{"formula": "monoclinic hafnium(IV) oxide", "case": "Mo at an interstitial site (Mo_i), charge -1, spin 1/2, about C1 symmetry, nucleus: Hf with 7 O at 2.03 to 2.26 Å, 3.59 Å from the atom with the most spin", "xc": "HSE06", "remark": "hardly checked against measurements for such a metal; the isotropic part lacks core polarization", "principal component of A(¹⁷⁷Hf) with the smallest absolute value [MHz]": 5.59, "principal component of A(¹⁷⁷Hf) with the second-largest magnitude [MHz]": 5.81, "¹⁷⁷Hf A-tensor eigenvalue of largest magnitude [MHz]": 7.44}